DFT (LDA) gives a neutral La vacancy (site 2 of 2) in NaLa2TaO6 [R3] (30-atom cell) a net spin moment of the cell of 0.922 μB and a largest spin moment on one atom of 0.250 μB.
DFT (PBEsol) predicts that the (100) surface of Fr2NbSeBr5 [I4mm] (3.8 Å film) has a surface energy of 0.11 J/m2.
MACE-MPA-0 (machine-learned potential) predicts that ordered Ba₂As₀.₅P₀.₅ [P4/mmm] has a volume of 39.4 Å³/atom.
DFT (PBEsol) gives a (001)-oriented film of NiAu (thickness t ≈ 14 Å) a calculated band gap of 0.00 eV.